NiPt(0 0 1) surface in I4$_{1}$/amd, tetragonal, thickness t = 5.7 Å by LDA => magnetic moment per atom 0.33 Bohr magnetons per atom
YbPb(1 0 1) surface in P4/mmm, tetragonal, thickness t = 8.3 Å by r2SCAN+D3(BJ) (remark: doubtful: it includes the strain energy of another functional's geometry) => surface energy per unit area 0.80 J m⁻²
PtTa$_{2}$S$_{4}$Se$_{2}$ in C2/m, monoclinic by HSE06+D3(BJ) (remark: doubtful: it includes the strain energy of another functional's geometry) => formation energy from the elements -0.99 eV atom⁻¹
FeCoSi in Pnma, Al substituting for Si, 1 in 8 by GGA-PBEsol => unit cell dimension a 4.800 Å, lattice parameter b 3.752 Å, c-axis lattice parameter 7.070 Å, average distance from the impurity site to the 10 nearest atoms 2.458 Å, per-atom volume change ΔV/V$_{0}$ 1.574 %
KFe$_{2}$Se$_{3}$(1 1 0) surface in Cmcm, orthorhombic, thickness t = 6.9 Å by PET-OMat-S (machine-learned potential) => surface energy per unit area 0.10 J m⁻²
Ca$_{2}$Pd$_{6}$As$_{3}$ in P31m, trigonal, Sc$_{Ca}$ defect, sublattice concentration 1/6 by r²SCAN => unit cell dimension a 7.326 Å, c-axis lattice parameter 4.335 Å, average distance from the impurity site to the 15 nearest atoms 3.188 Å, per-atom volume change ΔV/V$_{0}$ -1.036 %
Mg$_{2}$Y$_{3}$Au$_{3}$In in Cm, monoclinic, Pd$_{Au}$ defect (next to 2 In, 4 Mg and 3 Y), sublattice concentration 1/9 by GGA-PBEsol => substitution energy E$_{sub}$ 0.06 eV
Li$_{8}$SrCaBi$_{4}$ in P2/m, monoclinic by GGA-PBEsol => reciprocal of the direction-averaged inverse hole effective mass 0.173 m_0, arithmetic mean of the Voigt and Reuss shear moduli 23.83 GPa, Young's modulus E in the Hill approximation 56.30 GPa, largest normal-mode wavenumber at the simulation cell's Brillouin-zone center 399.7 1/cm, median of the optical transition energies 2.864 eV, mixing enthalpy with respect to R$\bar{3}$m Li$_{4}$SrBi$_{2}$ and R$\bar{3}$m Li$_{4}$CaBi$_{2}$ 3.312 meV/atom
Cu2GeTe3 in Cm, Mg substituting for Cu, 1 in 10 by r²SCAN => unit cell dimension a 7.366 Å, lattice parameter b 12.70 Å, c-axis lattice parameter 4.388 Å, average distance from the impurity site to the 4 nearest atoms 2.779 Å, per-atom volume change ΔV/V$_{0}$ 2.426 %
KLi$_{2}$ScSb$_{2}$ in C2/m, monoclinic by GGA-PBEsol => arithmetic mean of the Voigt and Reuss shear moduli 20.99 GPa, Young's modulus E in the Hill approximation 50.82 GPa, ν (Hill average) 0.211, longitudinal sound velocity v$_{l}$ (polycrystalline) 3.901 km/s, transverse acoustic velocity v$_{T}$ in polycrystalline form 2.362 km/s, Debye temperature Θ$_{D}$ from the average sound velocity 265.4 K
Cu$_{8}$As in I4/mmm, tetragonal by SCAN+rVV10 => electronic density of states near the Fermi level (within about 0.2 eV) 0.309 states/eV per atom
Sr$_{3}$Al$_{2}$Hf$_{3}$O$_{12}$ in R3, rhombohedral, Vac$_{Al}^{×}$ defect (site 1 of 2), 40 atoms/cell by MS-PBEl => net spin magnetization integrated over the cell 3 Bohr magnetons, maximum local spin moment 0.597 Bohr magnetons
Au2In3 in P-3m1 by r²SCAN => unit cell dimension a 4.568 Å, c-axis lattice parameter 6.430 Å
MgHg$_{3}$SeTe$_{3}$(11$\bar{2}$0) surface in R3m, rhombohedral, thickness t = 9.1 Å by HISS => calculated bandgap energy 1.89 eV
YCu4Zn2 in I4/mmm, (100) surface, 15.9 Å film by GGA-PBEsol => electronic density of states near the Fermi level (within about 0.2 eV) 0.406 states/eV per atom
PdNi$_{3}$Au$_{3}$In$_{3}$ in P3m1, trigonal, Vac$_{Ni}^{×}$ defect (next to 5 Au, 3 In and 3 Ni), vs. pure elements, 30 atoms/cell by GGA-PBEsol => E$_{f}$ 0.56 eV
Mo$_{2}$SeTe$_{3}$ in P1, triclinic, Cl$_{Se}$ defect (site 1 of 2), sublattice concentration 1/4 by rVV10 (remark: doubtful) => substitution energy E$_{sub}$ 0.39 eV
Hf$_{2}$Zn$_{3}$ in Cmcm, orthorhombic by HSE => calculated bandgap energy 0.00 eV
Rh$_{2}$Ga$_{2}$Ge in P$\bar{3}$m1, trigonal, Si$_{Ga}$ defect, sublattice concentration 1/12 by r²SCAN => unit cell dimension a 4.142 Å, c-axis lattice parameter 5.204 Å, average distance from the impurity site to the 11 nearest atoms 2.754 Å, per-atom volume change ΔV/V$_{0}$ -0.214 %
InAl$_{7}$N$_{8}$ in Cm, monoclinic, Vac$_{Al}^{×}$ defect (site 4 of 5), 32 atoms/cell by DD-r2SCANH (remark: doubtful: the moment doesn't fit the electron count, so bands are partly filled on this k-mesh) => calculated width of the largest electronic gap close to E$_{F}$ 1.447 eV, calculated gap between the highest occupied and lowest unoccupied levels 0.000 eV, net spin magnetization integrated over the cell 1.5 Bohr magnetons, maximum local spin moment 0.582 Bohr magnetons
YNi2CuGa4 in R-3m, (10-10) surface, 4.7 Å film by HSE (remark: doubtful: the cells may differ in a second way, such as a distortion that only some of them made, so their differences needn't come from the stated change) => workfunction 3.73 eV
InSiO$_{3}$ in P$\bar{3}$1m, trigonal by GGA-PBEsol => calculated bandgap energy 2.91 eV
Ti$_{3}$Pt in Pm$\bar{3}$n, cubic, vanadium-for-Pt substitution, sublattice concentration 1/8 by BEEF-vdW => electronic density of states near the Fermi level (within about 0.4 eV) 1.362 states/eV per atom
WV3Se8 in Cm, sheet, 2 layers by HSE06+D3(BJ) => magnetic moment per atom 0.25 Bohr magnetons per atom